- Li3NiCoMnO6 (space group C2, #5): revPBE cell parameter a 5.047 Å, b 8.695 Å, cell parameter along the c axis 5.109 Å, angle β between lattice vectors a and c 109.36 degrees
- tetragonal WSi2 (space group I4/mmm): DFT (PBE) formation energy -0.3 eV atom⁻¹ [lab value: formation enthalpy -92 kJ/mol, or -0.318 eV/atom (MoSi2-type, C11b, 298 K)]
- KDP-type NH6AsO4: HSEsol calculated min. direct gap 6.55 eV
- lakargiite (CaZrO3): revPBE+D3 C33 250 GPa, C44 80.8 GPa, C66 91.3 GPa